We ran r2SCAN+rVV10 on the reaction MoO2Cl2 → MoO2Cl* + Cl* at a full inhibitor layer of dichlorodimethylsilane (bound by SiMe2Cl2 → SiC2H6* + 2 Cl*; 2.0 per nm²) on bare W(110) surface (1.48 nm² supercell) (remark: the inhibitors move aside, over an unknown barrier) and found that its r‡(Mo–Cl) for the reacting atoms is 2.68 Å, its r‡(Mo–W) for the reacting atoms is 2.66 Å and its r‡(Cl–W) for the reacting atoms is 2.69 Å. We ran r2SCAN+rVV10 on the reaction MoO2Cl2 → MoO2Cl* + Cl* at a full inhibitor layer of methanethiol (bound by MeSH → CH3S* + ½ H2; 7.8 per nm²) on bare Mo(110) surface (1.54 nm² supercell) (remark: an inhibitor lifts off the surface, over an unknown barrier; an unconfirmed saddle; includes a rearrangement of the surface; the inhibitors move aside, over an unknown barrier) and found that its transition-state Mo-Cl distance of the reacting pairs, shorter of the two is 3.09 Å and its reacting Mo-Cl distance at the transition state (longer of two) is 3.60 Å. We ran r2SCAN+rVV10 on the reaction MoO2Cl2 → MoO2Cl* + Cl* at a full inhibitor layer of 1,3-dimethylimidazol-2-ylidene (bound by IMe → C5H7N2* + ½ H2; 3.4 per nm²), less one molecule per cell, on clean TiN(100) surface (1.78 nm² supercell) and found that its r‡(Mo–Cl) for the reacting atoms is 3.54 Å, its r‡(Mo–Ti) for the reacting atoms is 3.10 Å and its r‡(Cl–Ti) for the reacting atoms is 2.65 Å.